Simulation summary

With PBEsol, we obtain for diffusion of the W self-interstitial along the (211) twin boundary in C11b WSi2 (remark: not checked against measurements; the defect's lowest form includes an antisite, and might come apart) a segregation energy of the defect from the WSi2 lattice interior (negative = trapped at the boundary) of -5.89 eV.
Calculations on diffusion of the W vacancy along the coincidence interface of tetragonal WSi2(110) with Ti-terminated TiN(111) (matched at 4:9 surface cells, rotated by 0.2°, TiN strained by 1.2% and 0.4%) with r2SCAN (remark: this method missed its lab check; an idealized interface) yield a segregation energy of the defect from the WSi2 lattice interior (negative = trapped at the boundary) of -1.84 eV.
Calculations on diffusion of the Si self-interstitial along the coincidence interface of tetragonal WSi2(110) with Si-terminated 3C-SiC(111) (matched at 4:9 surface cells, rotated by 0.2°, SiC strained by -1.7% and -2.5%) with PBEsol (remark: the same calculation in r2SCAN missed its lab check; an idealized interface) yield a segregation energy of the defect from the WSi2 lattice interior (negative = trapped at the boundary) of -3.90 eV.